DFT results

At the DFT (PBEsol) level, neutral antisite Ni on the P sublattice in tetragonal Ni1 P4 Si3 [I-42m, No. 121] (32-atom cell) shows a calculated electronic gap between occupied and empty levels of 0.000 eV. At the DFT (PBE) level, a neutral In vacancy in InGa2AlO6 [R3] (40-atom cell) shows an average outward displacement of the defect's nearest neighbors of 0.103 angstrom and a displacement d_max of the most displaced host atom of 0.371 angstrom. According to DFT (PBE), rhombohedral RbKSn₂O₃ (rubidium potassium tin oxide) [R-3m, No. 166] (remark: doubtful: the cell and its end members may not have kept one structure) has a mixing enthalpy with respect to R-3m K₂Sn₂O₃ and R-3m Rb₂Sn₂O₃ of 3.388 meV/atom. According to DFT (PBEsol), a (100) slab of monoclinic WAs₂ (tungsten arsenide) [C2/m, No. 12] (15.8 Å film) has a calculated band gap of 0.00 eV. At the DFT (PBEsol) level, a neutral Fe-site vacancy in monoclinic KFeSe₂ (potassium iron selenide) [C2/c, No. 15] (32-atom cell, from the pure elements) shows a defect formation enthalpy ΔH_f of 2.14 eV. At the DFT (PBEsol) level, a (0001) slab of hexagonal Mn₃Ge (manganese germanide) [P6₃/mmc, No. 194] (8.2 Å film) shows a spin polarisation in the vicinity of the Fermi level of 49.13 % and a largest on-site spin moment of 1.027 μB. According to DFT (PBEsol), a (001) slab of rammelsbergite (NiAs₂) (8.8 Å film) has an E_vac − E_F of 4.87 eV. At the DFT (PBEsol) level, a neutral H interstitial in AlVC2 [P63mc] (32-atom cell) (remark: doubtful) shows a cell spin magnetic moment of 0.255 μB and a largest on-site spin moment of 0.090 μB. According to r2SCAN meta-GGA, a neutral Cr-site vacancy (6-fold site) in a sheet of Al1 Cl4 Cr3 O4 (24-atom cell) has a cell spin magnetic moment of 12 μB and a largest on-site spin moment of 2.600 μB. According to PBE+D3(BJ), a neutral N-site vacancy (next to 1 B) in trigonal Al1 B1 N2 [P3m1, No. 156] (36-atom cell, from the pure elements) (remark: doubtful: it includes the strain energy of another functional's geometry) has a defect formation enthalpy ΔH_f of 4.85 eV. At the DFT (PBEsol) level, a neutral Se-site vacancy (3-fold site) in cubic Mo₄GaSe₈ (molybdenum gallium selenide) [F-43m, No. 216] (26-atom cell) (remark: doubtful) shows a density of electronic states g(E) within roughly 0.4 eV on either side of the Fermi level of 0.378 states/eV per atom. According to DFT (PBEsol), a (10-10) slab of trigonal CrMn₃Te₄ (chromium manganese telluride) [P-3m1, No. 164] (3.6 Å film) (remark: not the ground state) has an average nearest-neighbor distance of 2.750 angstrom, an extent of the slab's atomic coordinates along the surface normal of 2.596 angstrom and a shortest interatomic distance d_min of 2.742 angstrom. At the DFT (PBE) level, wolframite-type InVO4 [P2/c] shows an a-axis lattice constant of 4.776 angstrom, a b of 5.720 angstrom, a unit cell dimension c of 4.983 angstrom, a calculated density of 5.609 g cm⁻³, an average nearest-neighbor distance of 1.847 angstrom and a lattice parameter β (conventional cell) of 91.89 deg. Experimentally, InVO4 (phase not stated) has a density of 4.61 g/cm³ (crystalline phase). At the DFT (PBE) level, a (100) slab of tetragonal Hf₄N₃ (hafnium nitride) [I4/mmm, No. 139] (6.8 Å film) shows a surface energy γ of 1.55 J m-2. At the EAM (force field) level, FeCoPd [P3m1] shows a mean atomic volume of 12.7 Å³/atom. At the DFT (PBE) level, the (100) surface of Sr4CuCoN4 [C2/m] (6.2 Å film) shows a conduction band minimum below the vacuum level of 1.20 eV.